[LAK on r2SCAN geometries] InGaZnO4 with an amorphous structure, O atom (bonded to 2 In and 2 Ga; to 2 In and 1 Ga without the defect; 3.55 Å from the defect) at interstitial H (charge +1; as a hydroxyl; nearest metals Ga at 2.5 Å, In at 2.7 Å, In at 2.8 Å, Ga at 3.1 Å and In at 3.1 Å) (remark: such values missed their lab check; a learned potential made the glass): quadrupole coupling C_Q of ¹⁷O = 3.59 MHz
[r2SCAN meta-GGA] a Si dangling bond (backed by two C and one N) near the interface of nitrided SiO2 on 4H-SiC(11-20), 0.6 Å into the 4H-SiC from interface 1, total charge 0, reaction: Si-H + H′2 → Si-H′ + HH′ (remark: one path at one site in one model; an end point may not be fully relaxed; only H's modes are counted; the same calculation in HSE06 missed its lab check): zero-point correction to the forward barrier (with hydrogen) = -0.052 eV, zero-point correction to the forward barrier (with deuterium) = -0.037 eV, zero-point correction to the reverse barrier (with hydrogen) = -0.069 eV, zero-point correction to the reverse barrier (with deuterium) = -0.049 eV, zero-point correction to the reaction energy (with hydrogen) = 0.017 eV, zero-point correction to the reaction energy (with deuterium) = 0.012 eV